Calculated properties

Q: What does transition-state theory on optB88-vdW//r2SCAN+rVV10 give for the reaction AlH3(NMe3) → AlH3* + NMe3* (AlH3(NMe3) = trihydrido(trimethylamine)aluminium) on clean TiN(100) (1.16 nm² cell, gas at 10 Pa) (remark: r2SCAN+rVV10 missed its lab check on sticking probabilities; a lower path may exist; its electronic state is in doubt; the saddle may be that of another motion)?
A: The Arrhenius activation energy at 250 °C, relative to the adsorbed state is 0.48 eV, the log10 of the rate constant from the adsorbed state in s⁻¹ at 250 °C is 9.3, the log10 of the backward rate constant (s⁻¹) at 250 °C is 7.0 and the base-10 logarithm of the per-site forward rate in s⁻¹ at 250 °C, assuming no reverse reaction is 4.4.

Task: estimate the transition-state theory on optB88-vdW//r2SCAN+rVV10 result for the reaction Ru(dmpd)2 → C14H21Ru* + H* (by C-H scission; Ru(dmpd)2 = bis(2,4-dimethylpentadienyl)ruthenium) at a full inhibitor layer of aniline (bound by aniline → C6H6N* + ½ H2; 5.4 per nm²), less one molecule per cell, on pristine Cu(111) (1.48 nm² cell, gas at 10 Pa) (remark: not checked against measurements; with estimated vibrations).
Answer: Arrhenius activation energy at 250 °C, relative to the adsorbed state 3.14 eV, log10 of the rate constant from the adsorbed state in s⁻¹ at 250 °C -15.9 and log10 of the probability of reaction per gas-surface collision at 250 °C -28.6

Task: estimate the transition-state theory on optB88-vdW//r2SCAN+rVV10 result for the reaction O-H* + Hf(NMe2)4 → O-Hf(NMe2)3* + HNMe2 (Hf(NMe2)4 = tetrakis(dimethylamido)hafnium) at a full inhibitor layer of pyridine (bound by pyridine → pyridine*; 1.9 per nm²) on disordered RuO₂ layer on Ru(0001), with 3.8 OH per nm² (a model of ruthenium's native oxide) (1.57 nm² cell, gas at 10 Pa) (remark: not checked against measurements; its electronic state is in doubt; one patch of a glass that a learned potential made; the reference layer relaxed to a lower form; with estimated vibrations).
Answer: Arrhenius activation energy at 250 °C, relative to the adsorbed state 0.08 eV, log10 of the rate constant from the adsorbed state in s⁻¹ at 250 °C 12.3, log10 of the backward rate constant (s⁻¹) at 250 °C 5.3 and log10 of the probability of reaction per gas-surface collision at 250 °C 0.0

Q: What does transition-state theory on HSE06-D3(BJ)//r2SCAN+rVV10 give for the reaction O-H* + HfCpCl3 → O-Hf(C5H5)Cl2* + HCl (HfCpCl3 = trichloro(cyclopentadienyl)hafnium) at a full inhibitor layer of acetylacetone (enol) (bound by Hacac + OH* → C5H7O2* + H2O; 3.3 per nm²), less one molecule per cell, on amorphous HfO₂ with 6.7 OH per 100 Å² of surface (1.19 nm² cell, gas at 10 Pa) (remark: not checked against measurements; from a constrained structure, not a true saddle; one patch of a glass that a learned potential made; the inhibitors move aside, over an unknown barrier; the true top may be higher; with estimated vibrations)?
A: The Arrhenius activation energy at 250 °C, relative to the adsorbed state is 0.84 eV, the log10 of the rate constant from the adsorbed state in s⁻¹ at 250 °C is 2.9 and the log10 of the probability of reaction per gas-surface collision at 250 °C is -9.6.

Q: What does transition-state theory on HSE06-D3(BJ)//r2SCAN+rVV10 give for the reaction [C2H4S2]H* + Ru(EtCp)2 → [C2H4S2]Ru(EtCp)* + EtCpH (Ru(EtCp)2 = bis(ethylcyclopentadienyl)ruthenium) at a full inhibitor layer of 1,2-ethanedithiol (bound by ethanedithiol + NH2* → C2H5S2* + NH3; 3.4 per nm²) on amorphous Si₃N₄ with 4.3×10¹⁴ cm⁻² NH₂ and 4.3×10¹⁴ cm⁻² NH (1.16 nm² cell, gas at 10 Pa) (remark: not checked against measurements; crowded by its periodic images; its edge-sharing tetrahedra may be unusually reactive; one patch of a glass that a learned potential made; the reference layer relaxed to a lower form; the slab has a lower form; with estimated vibrations)?
A: The Arrhenius activation energy at 250 °C, relative to the adsorbed state is 1.78 eV and the log10 of the rate constant from the adsorbed state in s⁻¹ at 250 °C is -3.4.

Task: estimate the transition-state theory on rev-vdW-DF2//r2SCAN+rVV10 result for the reaction [C3H5O]* + HfCl4 → Cl* + [C3H5O]HfCl3 at a full inhibitor layer of acetone (bound by acetone → C3H5O* + ½ H2; 4.7 per nm²) on pristine W(110) (1.48 nm² cell, gas at 10 Pa) (remark: not checked against measurements; from a constrained structure, not a true saddle; the top may be a constrained point on the way into the layer; with estimated vibrations).
Answer: Arrhenius activation energy at 250 °C, relative to the adsorbed state 0.09 eV, log10 of the rate constant from the adsorbed state in s⁻¹ at 250 °C 10.4 and log10 of the probability of reaction per gas-surface collision at 250 °C -3.5

Task: estimate the transition-state theory on r2SCAN+rVV10 result for the reaction Ru(dmbd)(CO)3 → C9H9O3Ru* + H* (by C-H scission; Ru(dmbd)(CO)3 = tricarbonyl(2,3-dimethylbutadiene)ruthenium) on NiSi(010) without adsorbates, in the Pnma convention that takes b as the shortest axis (1.13 nm² cell, gas at 10 Pa) (remark: this method missed its lab check on sticking probabilities; a lower path may exist; a lower, reacted state exists; includes a rearrangement of the surface; the slab has a lower form).
Answer: Arrhenius activation energy at 250 °C, relative to the adsorbed state 1.21 eV, log10(A / s⁻¹) for the reaction from the adsorbed state at 250 °C 14.5 and log10 of the rate constant from the adsorbed state in s⁻¹ at 250 °C 2.8

Task: estimate the transition-state theory on rev-vdW-DF2//r2SCAN+rVV10 result for the reaction HfCl4 → HfCl3* + Cl* at a full inhibitor layer of (dimethylamino)trimethylsilane (bound by SiMe3(NMe2) → SiC3H9* + C2H6N*; 1.1 per nm²) on Ru(0001), with a quarter layer of O in hcp hollows (2×2) (1.76 nm² cell, gas at 10 Pa) (remark: not checked against measurements; with estimated vibrations).
Answer: Arrhenius activation energy at 250 °C, relative to the adsorbed state 0.30 eV, log10 of the rate constant from the adsorbed state in s⁻¹ at 250 °C 10.2, log10 of the backward rate constant (s⁻¹) at 250 °C 12.4 and base-10 logarithm of the per-site forward rate in s⁻¹ at 250 °C, assuming no reverse reaction 4.1